Calculated properties

Crystal; Symmetry; System; Functional; Remark; Highest phonon wavenumber at q = 0 (without LO–TO splitting) [cm^-1]
Mg2ZnO3; Immm; -; PBEsol; without LO-TO splitting; 489
YAuZn2Ga; I-4m2; -; r2SCAN; without LO-TO splitting; 257
CdGaSbTe; R3m; +0.75% biaxial strain in the (0001) plane; r2SCAN; without LO-TO splitting; 202
TlSe-type InGaTe2; I4/mcm; -; r2SCAN; without LO-TO splitting; 226